First-principles data

compound  case  theory  remark  ¹⁷O NMR quadrupolar coupling parameter C_Q [MHz]
amorphous InGaZnO$_{4}$ cooled from the melt at 270 K/ps  O atom (bonded to 1 In and 2 Ga; 2.29 Å from the defect) at an O vacancy (charge +2; the missing O was bonded to 2 In and 1 Ga; nearest metals Ga at 2.1 Å, In at 2.4 Å, In at 2.8 Å, Ga at 3.5 Å and In at 3.8 Å)  HSE06 on r2SCAN geometries  such values missed their lab check; a learned potential made the glass; includes a lasting rearrangement of the glass  6.22